- Pb6S5 (space group C2/m, No. 12): DFT (PBEsol) formation energy per atom -0.43 eV atom⁻¹